We ran PBEsol on a sheet of r-BN (R3m) (5 layers) and found that its directionally averaged hole effective mass (harmonic mean) is 1.101 m_e.